Simulation summary

Calculations on a Zn atom (neighbours O at 1.96, 1.98 and 2.03 Å; nearest metal Ga at 2.77 Å; 1.81 Å from the defect) at an O vacancy (charge +1; the missing O was bonded to 1 Ga and 2 Zn; nearest metals Ga at 1.5 Å, Zn at 1.8 Å, Zn at 2.1 Å, Zn at 3.4 Å and Ga at 3.6 Å) in reduced-density amorphous InGaZnO₄ (ρ = 5.24 g cm⁻³) with DFT (r2SCAN) (remark: a learned potential made the glass; this form is never the stable one in HSE06) yield a net s spin on the atom (in its PAW sphere) of 0.072 electrons, a net p spin on the atom (in its PAW sphere) of 0.054 electrons and a net d spin on the atom (in its PAW sphere) of 0.002 electrons.